r2SCAN, against HSE06's band edges predicts that Ti_Ga in GaAlSb2 (space group R3m, rhombohedral) has a donor level below the CBM of 0.70 eV, an acceptor energy level EA measured from the top of the valence band of 0.76 eV and a depth of the defect's deepest level from the nearer band edge of 0.29 eV.